## WHfS4 in C2/m
rVV10 results
compression modulus: 45 GPa

## Pd₅Ag₄Zn in P4/mmm
PBEsol results
compression modulus: 157 GPa

## CaCo₂BP in I4mm
PBEsol results
compression modulus: 98 GPa

## Ni12ZnSb3 in P4/mmm
PBEsol results
compression modulus: 195 GPa

## Ba₃Zn₂NiO₆ in C2
r²SCAN results
compression modulus: 92 GPa

## spinel zinc aluminum selenide
GAM results
compression modulus: 57 GPa
observed: ZnAl2Se4 (defect chalcopyrite, I-4): bulk modulus = 43.7 GPa (second-order Birch-Murnaghan fit, high-pressure X-ray diffraction)

## NiPtSi₄ in P4/mmm
MACE-MPA-0 (machine-learned potential) results
compression modulus: 144 GPa

## Rb4Al2InGa3 in Cm
PET-OMat-S (machine-learned potential) results
compression modulus: 17 GPa

## Cu₃AuAg₆ in C2
MACE-MPA-0 (machine-learned potential) results
compression modulus: 96 GPa

## BiSb₇ in R3m
PBEsol results
compression modulus: 43 GPa

## Cu2Ag7 in P-31m
MACE-MPA-0 (machine-learned potential) results
compression modulus: 89 GPa

## MgZr₂Rh in P4mm
PBEsol results
compression modulus: 99 GPa

## Ca₄Ir₄Ru₃Au in P2/m
PBEsol results
compression modulus: 161 GPa

## Ta₄TiTl₃ in Cmmm
PET-OMat-S (machine-learned potential) results
compression modulus: 136 GPa

## BeZn₃Te₂S₂ in Cmm2
PET-MAD-S 1.6 (machine-learned potential) results
compression modulus: 62 GPa

## SrMgIrO₆ in P312
PBEsol results
compression modulus: 83 GPa

## Cu4ZnCdO8 in F-43m
SevenNet-l3i5 (machine-learned potential) results
compression modulus: 141 GPa

## ordered Ga₀.₁₂₅Al₀.₈₇₅P₀.₈₇₅As₀.₁₂₅ in Cm
PET-OMAD-S (machine-learned potential) results
compression modulus: 80 GPa

## Al5As3Sb2 in Cm
PBEsol results
compression modulus: 64 GPa

## tetragonal yttrium digermanate
HSE06 results
compression modulus: 147 GPa

## ordered Cd₀.₇₅Zn₀.₂₅Te in Pmc2₁
bond-order (force field) results
compression modulus: 41 GPa

## Ca₁₀LiIn in P1̄
PBEsol results
compression modulus: 19 GPa

## Sr₂Ni₃ in Cmce
PBEsol results
compression modulus: 63 GPa

## Mn₂NiO₈ in P3̄
rVV10 results
compression modulus: 27 GPa